Computed values

DD-PBE0 on HSE06 geometries run on gallium mononitride, Mn_Ga-Nᵢ, charge -1, spin 2, about Cs symmetry, nucleus: Ga with 4 N at 1.92 to 1.96 Å, 3.19 Å from the atom with the most spin, mean of 2 alike finished: e²qQ/h for ⁶⁹Ga = -13.4 MHz, Voronoi atomic spin population ρ = 0.007 electrons
PBEsol on HSE06 geometries run on beta-Ga2O3 [C2/m], Ti on Ga's site next to interstitial O, charge 0, spin 1/2, on the Ga site with 6 O at a mean 2.00 Å, about C1 symmetry, nucleus: Ga with 5 O at 1.85 to 2.01 Å, 2.01 Å from the atom with the most spin (remark: this charge is never the stable one) finished: e²qQ/h for ⁶⁹Ga = 20.7 MHz, Voronoi atomic spin population ρ = -0.006 electrons